Calculated properties

Formula, Space group, Case, Method, Remark, Result, observed
MgZnO2, Cm, Cm atomic arrangement with 50% mixed pairs, rigid-ion Morse (force field), -, mean atomic volume 11.8 A^3/atom, -
PtSiCSn, P3m1, +1.5% biaxial (0001) strain at constant perpendicular cell length, LDA, -, electronic density of states near the Fermi level (within about 0.2 eV) 0.337 states/eV per atom, -
Hf2ZrMoN4, P4mm, under 4 GPa pressure, r²SCAN, -, computed E_g 0.00 eV, -
GaB5As6, Pmm2, -3% uniaxial strain along [001], GFN1-xTB (tight binding), -, computed E_g 0.00 eV, -
MnI2, C2/m, -, HSEsol, -, largest local spin magnetic moment μ_spin 4.522 Bohr magnetons, "MnI2 (CdI2 type, P-3m1): ordered moment 4.6 μB (for Mn, helimagnetic phase)"
FeMoAs2, Pmn21, -1.5% biaxial strain in the (100) plane, PET-OMat-S (machine-learned potential), -, mean atomic volume 15.3 A^3/atom, -
Li2As3, C2/m, -, LDA, doubtful, effective mass of electrons 0.24 m_e, -
Cu2HgSiTe4, Aem2, -, PET-OMat-S+D3(BJ) (machine-learned potential), -, incompressibility 54 GPa, -